9R-BaSiO3, -3% uniaxial strain along [1-100] by DFT (PBEsol) => energy relative to the unstrained structure 8.209 meV atom⁻¹, applied uniaxial stress (σ > 0 for tension) -7.620 GPa
GaAlB2P4 (Amm2), -3% biaxial strain in the (001) plane by DFT (r2SCAN) => energy relative to the unstrained structure 21.35 meV atom⁻¹, direction-averaged in-plane stress σ_ip (positive for tension) -7.578 GPa
Hg3ZnS2Te2 (Pmm2), -2.4% biaxial strain in the (001) plane by PET-OMat-S+D3(BJ) (machine-learned potential) => energy relative to the unstrained structure 4.389 meV atom⁻¹, direction-averaged in-plane stress σ_ip (positive for tension) -1.026 GPa
HPbSeCl (C2/m), +3% biaxial strain in the (001) plane by rVV10 => energy relative to the unstrained structure 1.803 meV atom⁻¹, direction-averaged in-plane stress σ_ip (positive for tension) 0.456 GPa
h-BN (P63/mmc), +1.2% shear strain between [11-20] and [0001] by GFN1-xTB (tight binding) => energy relative to the unstrained structure 0.003 meV atom⁻¹, tangential stress 0.004 GPa
Sn3Si2 (Imm2), -0.5% uniaxial strain along [010] by HSE12s => energy relative to the unstrained structure 0.241 meV atom⁻¹, applied uniaxial stress (σ > 0 for tension) -0.538 GPa
NbAs (I41md), +2.4% biaxial strain in the (100) plane by PET-MAD-S 1.6 (machine-learned potential) => energy relative to the unstrained structure 13.68 meV atom⁻¹, direction-averaged in-plane stress σ_ip (positive for tension) 5.067 GPa
A15 V3Pt (Pm-3n), +1.6% biaxial strain in the (001) plane by CHGNet 0.3.0 (machine-learned potential) => energy relative to the unstrained structure 4.857 meV atom⁻¹, direction-averaged in-plane stress σ_ip (positive for tension) 3.027 GPa
AlBP2 (R3m), +3.6% shear strain between [1-100] and [0001] by DFT (PBEsol) => energy relative to the unstrained structure 3.796 meV atom⁻¹, tangential stress 2.110 GPa
Al3As2Sb (P3m1), +1% biaxial strain in the (0001) plane by DFT (r2SCAN) => energy relative to the unstrained structure 2.280 meV atom⁻¹, direction-averaged in-plane stress σ_ip (positive for tension) 1.445 GPa
SrTa2S5O (Cm), +2% uniaxial strain along [001], other dimensions held by SevenNet-l3i5 (machine-learned potential) => energy relative to the unstrained structure 1.295 meV atom⁻¹, applied uniaxial stress (σ > 0 for tension) 0.900 GPa
B2PSb (R3m), +1.5% uniaxial strain along [0001], other dimensions held by DFT (LDA) => energy relative to the unstrained structure 3.200 meV atom⁻¹, applied uniaxial stress (σ > 0 for tension) 4.610 GPa
WAlO4 (C2/m), +1% biaxial strain in the (010) plane by DFT (PBEsol) => energy relative to the unstrained structure 3.019 meV atom⁻¹, direction-averaged in-plane stress σ_ip (positive for tension) 4.819 GPa
BaCu2GeSe4 (I222), +1.5% biaxial strain in the (001) plane, other dimensions held by DFT (r2SCAN) => energy relative to the unstrained structure 3.075 meV atom⁻¹, direction-averaged in-plane stress σ_ip (positive for tension) 1.214 GPa
Ca3PBr3 (Pm-3m), -1.5% uniaxial strain along [001] by DFT (LDA) => energy relative to the unstrained structure 2.113 meV atom⁻¹, applied uniaxial stress (σ > 0 for tension) -1.745 GPa
In3Al2P4Sb (R3m), +4.5% biaxial strain in the (0001) plane by GFN1-xTB (tight binding) => energy relative to the unstrained structure 34.62 meV atom⁻¹, direction-averaged in-plane stress σ_ip (positive for tension) 4.668 GPa
AgAlS2 (P3m1), -1% biaxial strain in the (10-10) plane by DFT (r2SCAN) => energy relative to the unstrained structure 2.007 meV atom⁻¹, direction-averaged in-plane stress σ_ip (positive for tension) -1.764 GPa
CsCu2BiCl6 (R-3), -3% uniaxial strain along [0001] by DFT (LDA) => energy relative to the unstrained structure 0.906 meV atom⁻¹, applied uniaxial stress (σ > 0 for tension) -0.288 GPa
L11 PtCu (R-3m), +3% biaxial strain in the (11-20) plane by MEAM (force field) => energy relative to the unstrained structure 19.12 meV atom⁻¹, direction-averaged in-plane stress σ_ip (positive for tension) 7.208 GPa
LaYO3 (P3m1), -2.25% biaxial strain in the (0001) plane, other dimensions held by DFT (PBEsol) => energy relative to the unstrained structure 18.83 meV atom⁻¹, direction-averaged in-plane stress σ_ip (positive for tension) -9.309 GPa
CuAgGeS2Te (Cm), -1.5% biaxial strain in the (010) plane by PET-MAD-S 1.6 (machine-learned potential) => energy relative to the unstrained structure 3.449 meV atom⁻¹, direction-averaged in-plane stress σ_ip (positive for tension) -1.586 GPa
Hg4ZnSe2Te3 (Imm2), +1.5% shear strain between [001] and [010] by rev-vdW-DF2 => energy relative to the unstrained structure 0.392 meV atom⁻¹, tangential stress 0.261 GPa
B3As2Sb (I-4m2), +2% biaxial strain in the (001) plane, other dimensions held by DFT (PBEsol) => energy relative to the unstrained structure 10.90 meV atom⁻¹, direction-averaged in-plane stress σ_ip (positive for tension) 5.629 GPa
KSbS2 (C2/c), -0.75% uniaxial strain along [010] by DFT (r2SCAN) => energy relative to the unstrained structure 0.069 meV atom⁻¹, applied uniaxial stress (σ > 0 for tension) -0.104 GPa